cubic Y2O3 (Ia-3), N_O-V_O pair, charge +2, spin 1/2, about C1 symmetry, nucleus: N with 4 Y at 2.21 to 2.89 Å, part of the defect and with the most spin
functional: HSE06
p contribution to the site's PAW-sphere spin magnetisation: 0.530 electrons

slab model of the monoclinic ZrO2 (-111) surface (P21/c, free-standing, 6 cation layers), bare, Hf_Zr doping, 1 per 44 Å² cell, dopants in the topmost cation layer
functional: r²SCAN+rVV10
remark: not checked against measurements
mean change on doping in the bond vectors of cation layer 1, counted from the face near the dopants: 0.02 Å
mean change on doping in the bond vectors of cation layer 2, counted from the face near the dopants: 0.01 Å
mean change on doping in the bond vectors of cation layer 3, counted from the face near the dopants: 0.00 Å
mean change on doping in the bond vectors of cation layer 4, counted from the face near the dopants: 0.00 Å
mean change on doping in the bond vectors of cation layer 5, counted from the face near the dopants: 0.00 Å
mean change on doping in the bond vectors of cation layer 6, counted from the face near the dopants: 0.00 Å